Within PBEsol, Ca6GaAu7 in P1 (middle pair) (remark: doubtful: the cells may differ in a second way, such as a distortion that only some of them made, so their differences needn't come from the stated change) is found to have an interaction energy of the pair (negative for attraction) of -0.234 eV.